DFT results

amorphous HfO2 surface at a coverage of 6.7 OH per nm², surface Hf atom (bonded to 6 O, and to N of the adsorbate; 3.0 Å below the adsorbate-free surface's top heavy atom) beside intact adsorbed Al(NMe2)3, coverage 0.84 per nm² | PBEsol ΔSCF on r²SCAN+rVV10 geometries (remark: its lab check passed, but had no case like this; one small patch, and a learned potential made the glass; at best metastable, as a reacted form is lower; less sure for a transition metal in a compound) | Hf 4f7/2 binding energy shift relative to the substrate peak: 0.32 eV
(0001) surface of ruthenium with every fcc hollow occupied by one hydrogen atom, Hf atom (in a molecule with no bond to the surface; bonded to 4 O) of intact adsorbed Hf(OMe)4, coverage 0.99 per nm² | PBEsol ΔSCF on r²SCAN+rVV10 geometries (remark: not checked against measurements; the hole is probably overscreened in this small cell; less sure for a transition metal in a compound) | core-level Hf 4f7/2 binding-energy shift (relative to Hf bonded to 4 O in gaseous Hf(OMe)4, after adding the adsorbate-free surface's work function): -0.39 eV
amorphous Si2N2O surface with NH2, OH and NH densities of 1.7, 3.4 and 3.4 nm⁻², respectively, Hf atom (bonded to 4 F, and to 2 N of the surface) of intact adsorbed HfF4, coverage 0.85 per nm² | HSE06 ΔSCF on r²SCAN+rVV10 geometries (remark: not checked against measurements; one small patch, and a learned potential made the glass; the surface is metastable, as it has a lower form; less sure for a transition metal in a compound) | Hf 4f7/2 core-level shift with respect to Hf bound to 4 F atoms in gaseous HfF4: -2.98 eV
hydroxyl-free, siloxane-reconstructed α-quartz SiO2(0001) surface, Hf atom (in C9H24HfN3; bonded to 3 N, and to O of the surface) of the adsorbed product of the step Hf(NEtMe)4 → Hf(NEtMe)3* + NEtMe*, coverage 0.70 per nm² | PBEsol ΔSCF on r²SCAN+rVV10 geometries (remark: not checked against measurements; the product may have lower forms; less sure for a transition metal in a compound) | chemical shift of the Hf 4f7/2 binding energy relative to hafnium bonded to 4 nitrogen atoms in gaseous tetrakis(ethylmethylamido)hafnium: 0.51 eV
hydroxylated monoclinic ZrO2(-111) surface (4.5 bridging OH/nm²), Hf atom (in C16H41HfN4; bonded to 4 N, and to O of the surface) of reacted Hf(NEt2)4 (turned into C16H41HfN4 (with H from the slab, on O)), coverage 0.56 per nm² | PBEsol ΔSCF on r²SCAN+rVV10 geometries (remark: not checked against measurements; other products may be lower; less sure for a transition metal in a compound) | core-level Hf 4f7/2 binding-energy shift (relative to Hf bonded to 4 N in gaseous Hf(NEt2)4): -0.05 eV
clean bixbyite In2O3(111) surface, Hf atom (bonded to 4 Cl, and to O of the surface) of intact adsorbed HfCl4, coverage 0.56 per nm² | PBEsol ΔSCF on r²SCAN+rVV10 geometries (remark: not checked against measurements; partly dissociated, with a bond stretched by over 18%; at best metastable, as a reacted form is lower; less sure for a transition metal in a compound) | Hf 4f7/2 core-level shift with respect to Hf bound to 4 Cl atoms in gaseous HfCl4: -2.27 eV
clean Ta(110) surface, Hf atom (in C6H18HfN3; bonded to 3 N, and to Ta of the surface) of the adsorbed product of the step Hf(NMe2)4 → Hf(NMe2)3* + NMe2*, coverage 0.81 per nm² | PBEsol ΔSCF on r²SCAN+rVV10 geometries (remark: not checked against measurements; the product may have lower forms; less sure for a transition metal in a compound) | ΔBE(Hf 4f7/2) + Φ(adsorbate-free surface), relative to Hf coordinated to 4 N in gaseous Hf(NMe2)4: -0.31 eV
amorphous Al2O3 surface at a coverage of 7.2 OH per nm², Hf atom (bonded to 4 N, and to O of the surface) of intact adsorbed Hf(NEtMe)4, coverage 0.45 per nm² | r²SCAN ΔSCF on r²SCAN+rVV10 geometries (remark: not checked against measurements; one small patch, and a learned potential made the glass; the surface is metastable, as it has a lower form; at best metastable, as a reacted form is lower; less sure for a transition metal in a compound) | chemical shift of the Hf 4f7/2 binding energy relative to hafnium bonded to 4 nitrogen atoms in gaseous tetrakis(ethylmethylamido)hafnium: 0.75 eV | initial-state effect on the Hf 4f7/2 BE shift, referenced to Hf with 4 N neighbours in gas-phase tetrakis(ethylmethylamido)hafnium: 1.37 eV | screening contribution to the Hf 4f7/2 binding-energy shift relative to gas-phase tetrakis(ethylmethylamido)hafnium (Hf bonded to 4 N): -0.62 eV